With r2SCAN on HSE06 geometries, we obtain for an Au-for-Ga substitution in zinc-blende GaAs (charge +1, spin 3/2, about C3v symmetry, nucleus: As with 3 Ga at 2.45 to 2.46 Å and 1 Au at 2.52 Å, 2.52 Å from the atom with the most spin, mean of 3 alike) (remark: the ground state is unsure; the isotropic part lacks core polarization; in a test radical the isotropic part was over 25% off the all-electron value) an isotropic part of the ⁷⁵As hyperfine interaction of 23.2 MHz and a b(⁷⁵As) (anisotropic hf term, A∥ = a + 2b) of 23.3 MHz.

Calculations on SiMe3(NHSiMe3) adsorbed on Si(110), with one H on each top Si atom (intact molecule, surface coverage 0.80 nm^-2) with r2SCAN+rVV10 (remark: not checked against measurements) yield a binding energy to the surface (negative if bound) of -0.44 eV.

With TASK, we obtain for interstitial H near the interface of amorphous HfO2 on amorphous Al2O3 (5.8 Å into the amorphous HfO2 from interface 1, bonded to 1 O at charge +1, bonded to 3 Hf at charge -1) (remark: one site in one model; a metastable level in HSE06; the H stays a proton, with its electrons on the stack's own atoms; the same calculation in HSE06 missed its lab check) a thermodynamic charge-state transition energy (+1/0) measured from the valence band top of amorphous HfO2 of 4.54 eV.

With r2SCAN+rVV10, we obtain for a loss peak (mostly the symmetric C-H stretch of CH3 bonded to N) in the infrared difference spectrum (after less before, reacting groups only, field normal to the surface, 20 cm-1 line width) of the step O-H* + (O)2Hf(NEtMe)2* → (O)3Hf(NEtMe)* + HNEtMe (earlier: Hf(NEtMe)4 binds at O-H and loses NEtMe as HNEtMe, then the grafted group loses NEtMe as HNEtMe to another O-H) on OH-terminated amorphous SiO2 (4.1 OH nm⁻²) (slab model with a cell area of 1.5 nm²) (remark: such values missed their lab check in r2SCAN+rVV10; one small patch, and a learned potential made the glass; the product may have lower forms) a vibrational frequency in the harmonic approximation of 2948 cm⁻¹.

Calculations on the reaction AlH(CH3)2Cl* → Al(CH3)2Cl* + H* on Al/Cu-terminated η2-CuAl(001) (axes b < c < a) with rev-vdW-DF2 yield a d(Al–H) at the transition state for the bond being cleaved of 2.87 angstrom, an absolute value of the transition-state imaginary frequency, frozen slab of 40 cm⁻¹, a net atomic Bader charges summed over the adsorbate in the transition state of -0.95 e and a ZPE correction to the forward barrier of -0.03 eV.

With PBEsol ΔSCF on r2SCAN+rVV10 geometries, we obtain for a surface N atom (bonded to 2 Si, and to Si of the adsorbate; 0.2 Å below the adsorbate-free surface's top heavy atom) beside reacted SiH2I2 (split into H2ISi (on N and Si) and I (on Si)) on adsorbate-free β-Si3N4(0001) (θ = 0.67 nm⁻²) (remark: its lab check passed, but had no case like this; the surface is metastable, as it has a lower form; other products may be lower) a N 1s binding energy (referenced to the vacuum level of the adsorbate-free surface, calibrated to one measured line) of 403.59 eV and a binding energy offset of the nitrogen 1s photoemission peak from the substrate's own peak of 0.78 eV.

Calculations on interstitial Pt in GaAl3P4 (P-43m) (an ordered alloy) with DD-RSH-CAM (remark: a lower state may be missing; this method missed its lab check) yield a minimum stable charge state of 0.00 e.

Calculations on the Pd interstitial in HfSiO4 (I41/amd) (most stable configuration on the diffusion path) with PBEsol (remark: not checked against measurements) yield a defect relaxation volume in charge state +2 at EF = E_VBM of 10.9 Å^3 and a relaxation volume ΔV_rel of the +2 charge state, Fermi energy at the conduction band edge of 18.2 Å^3.

Calculations on the Ti-F pair (Ti_Hf–F_O) in HfO2 (Pca21) (Q = -1, S = 1, O site, CN 3, avg. d(O–Hf) = 2.10 Å, ~C1) with r2SCAN on HSE06 geometries (remark: the electron may be partly the host's own) yield a total spin-up minus spin-down population of the F atoms of 0.03 electrons, a total spin-up minus spin-down population of the Hf atoms of 0.13 electrons, a total spin-up minus spin-down population of the O atoms of 0.23 electrons and a total spin-up minus spin-down population of the Ti atoms of 1.60 electrons.

Calculations on the Y-N pair (Y_Hf–N_O) in ordered Hf0.5Zr0.5O2 (Pc) (polar o-phase, (001) planes stacked Hf/Zr/Hf/Zr, q = 0, O site with 2 × d(Zr–O) of 2.04–2.16 Å and 1 × d(Hf–O) of 2.13 Å) with r2SCAN (remark: such values missed their lab check) yield an initial-state O 1s BE shift vs. pristine bulk (one atom at 2.3 Å from the defect center, lower-valued of 2 distinct environments there) of -0.32 eV, an O 1s BE(defective) − BE(pristine), initial state only, single atom, higher-valued of 2 kinds of site at 2.3 Å from the defect centre of -0.08 eV, an initial-state O 1s BE shift vs. pristine bulk (one atom, 2.4 Å from defect center) of 1.93 eV, an initial-state O 1s BE shift vs. pristine bulk (one atom, 2.5 Å from defect center) of -0.34 eV, an initial-state O 1s BE shift vs. pristine bulk (one atom, 2.6 Å from defect center) of -0.25 eV and an initial-state O 1s BE shift vs. pristine bulk (one atom, 2.7 Å from defect center) of 0.26 eV.

With ωB97M-V/SMD//B3LYP-D4, we obtain for the second transition state in the aqueous cleavage of the Si-F bond of Si(OH)3-F by water (no further explicit waters, etchant at 1 mol/L, associative path; at this point: Si-F breaks and H transfer) a bond order (Wiberg) of the Si–F linkage to the departing fragment of 0.20, a net atomic charge of the silicon centre from intrinsic atomic orbitals of 1.96 e and a q_IAO(leaving F) of -0.72 e.

With RPBE//rev-vdW-DF2, we obtain for ZrF2 adsorbed on silicon-terminated ZrSi2(021) (lattice axes c < a < b) (remark: the same calculation in rev-vdW-DF2 missed its lab check) an E_form (ref. Zr(s), HF(g), H2(g)) of -4.08 eV.

With PBEsol, we obtain for Ni (Fm-3m) (under uniaxial tension along [111], all other stress components relaxed) a volume change at 1% tensile strain of 0.5 %, a volume change at 2.5% tensile strain of 1.4 %, a volume change at 5% tensile strain of 3.0 %, a volume change at 7.5% tensile strain of 4.7 %, a volume change at 10% tensile strain of 6.4 % and a volume change at 12.5% tensile strain of 8.2 %.

Calculations on an In atom (bonded to 6 O at 2.11 to 2.38 Å) in amorphous indium zinc oxide with an atomic In:Zn ratio of 5:1 (defect-free, melt-quenched sample 5) with r2SCAN with semicore states (remark: such values missed their lab check, which had only other elements; a learned potential made the glass) yield a C_Q(¹¹⁵In) of 177 MHz.

Calculations on a bilayer of SnSSe (S-Sn-Se from the bottom) in AbC AbC stacking (stacking notation starts at the bottom, capitals mark anions) with rev-vdW-DF2 (remark: not checked against measurements) yield a theoretical energy band gap of 0.69 eV.

With r2SCAN+rVV10, we obtain for a Si DB backed by three Si atoms near the Si(001)/HfSiO4 interface (0.5 Å into the Si from interface 2, the lower (001) face of Si against HfSiO4, total charge 0, reaction: Si-H + H′2 → Si-H′ + HH′) (remark: one path at one site in one model; the same calculation in HSE06 missed its lab check) a ΔE‡ (forward) of 2.44 eV, a reverse energy barrier of 2.45 eV and a ΔE = E_final − E_initial of -0.01 eV.